Cu2Ga2Te3Se (C2) | DFT-r2SCAN | transverse elastic wave velocity in the polycrystal 2.227 km/s | elastic Debye temperature θD 249.8 K
HfCoNiSi2 (I-4m2) | DFT-PBEsol | transverse elastic wave velocity in the polycrystal 3.152 km/s | elastic Debye temperature θD 444.4 K
ZnFe7N2 (I4/mmm) | DFT-PBEsol | transverse elastic wave velocity in the polycrystal 3.009 km/s | elastic Debye temperature θD 458.2 K
Ba6ZrTe3Se5 (Fmm2) | DFT-PBEsol | transverse elastic wave velocity in the polycrystal 1.956 km/s | elastic Debye temperature θD 192.7 K